compound & system & theory & remark & transition-state energy relative to that on the clean surface, both referenced to the gas phase [eV] \\
\hline
the reaction Ru(cymene)(tmm)* + O* → Ru(cyclo[C(CH(CH3)2)CHCHC(CH2)CHCH])(tmm)* + OH* on Ru(0001) precovered with 7.5 O per nm² & 1.59 nm² cell, cymene: p-cymene, tmm: trimethylenemethane & optB88-vdW//rev-vdW-DF2 & the same calculation in rev-vdW-DF2 missed its lab check on clean surfaces' barriers; the clean surface's cell may differ in width & 0.80 \\
decomposition of surface-bound RhF$_{6}$ to surface-bound RhF$_{5}$ and F on Rh(111) with 7.9 coadsorbed CO per nm² & surface cell area 1.01 nm² & rev-vdW-DF2 & this method missed its lab check on clean surfaces' barriers; it binds differently on the clean surface & 1.43 \\